1. HfOsBe in Pnma: r2SCAN meta-GGA ρ 14.70 g cm⁻³, E_coh per atom 6.58 eV/atom, density of states at the Fermi energy 0.37 per eV per atom
2. LiCo₂BS₄ in Pmn2₁: r2SCAN meta-GGA ρ 3.29 g cm⁻³, formation energy ΔEcp relative to the most competing phases 8 meV per atom, E_coh per atom 4.34 eV/atom
3. KOsO₃ in Fd3̄m: r2SCAN+rVV10 ρ 6.69 g cm⁻³, E_coh per atom 5.06 eV/atom
4. LaZn₂ in P6/mmm: GGA-PBE ρ 6.52 g cm⁻³, E_coh per atom 2.50 eV/atom, density of states at the Fermi energy 1.02 per eV per atom
5. MnSiP₂ in I4̄2d: r2SCAN meta-GGA ρ 3.08 g cm⁻³, formation energy ΔEcp relative to the most competing phases -21 meV per atom, E_coh per atom 4.06 eV/atom
6. Cd3Sb5O14 in P1: r2SCAN meta-GGA ρ 6.81 g cm⁻³, E_coh per atom 3.99 eV/atom, density of states at the Fermi energy 0.072 per eV per atom
7. MgMnN₂ in I4̄2d: r2SCAN meta-GGA ρ 3.87 g cm⁻³, E_coh per atom 4.23 eV/atom, density of states at the Fermi energy 0.336 per eV per atom
8. Cs₃RbI₄ in Pm3̄m: r2SCAN+rVV10 ρ 3.76 g cm⁻³, formation energy ΔEcp relative to the most competing phases 38 meV per atom, E_coh per atom 2.86 eV/atom